First-principles data

clean (0001) face of Al₂O₃ in the alpha phase, surface Al atom (bonded to 3 O, and to F of the adsorbate; 0.3 Å above the adsorbate-free surface's top heavy atom) beside intact adsorbed MoF6, coverage 0.73 per nm² by r2SCAN ΔSCF on r2SCAN+rVV10 geometries (remark: its lab check passed, but had no case like this; partly dissociated, with a bond stretched by over 18%; at best metastable, as a reacted form is lower; a bond of the surface opens) => E_B(Al 2p3/2) − E_B(substrate Al 2p3/2) -0.04 eV, initial-state component of the Al 2p3/2 binding energy shift with respect to the substrate line -0.51 eV, final-state relaxation term in BE(Al 2p3/2) − BE(substrate Al 2p3/2) 0.47 eV
pristine RuAl (110) facet, surface Al atom (bonded to 6 Ru and Al, and to 2 F of the adsorbate; 0.2 Å above the adsorbate-free surface's top heavy atom) beside reacted WF6 (split into F4W (on Al and Ru) and 2 × F (on Al and Ru)), coverage 1.00 per nm² by RPBE ΔSCF on r2SCAN+rVV10 geometries (remark: its lab check passed, but had no case like this; other products may be lower) => E_B(Al 2p3/2) − E_B(substrate Al 2p3/2) 1.30 eV
bare AlN(10-10), surface Al atom (bonded to 3 N, and to C of the adsorbate; 0.1 Å below the adsorbate-free surface's top heavy atom) beside the adsorbed product of the step SiMe3(NMe2) → SiMe3* + NMe2*, coverage 1.08 per nm² by PBEsol ΔSCF on r2SCAN+rVV10 geometries (remark: its lab check passed, but had no case like this; the product may have lower forms) => E_B(Al 2p3/2) − E_B(substrate Al 2p3/2) 0.61 eV
bare NiAl(110), surface Al atom (bonded to 6 Ni and 2 Al, and to N of the adsorbate; 0.3 Å above the adsorbate-free surface's top heavy atom) beside intact adsorbed HNEt2, coverage 1.08 per nm² by PBEsol ΔSCF on r2SCAN+rVV10 geometries (remark: its lab check passed, but had no case like this) => E_B(Al 2p3/2) − E_B(substrate Al 2p3/2) 0.31 eV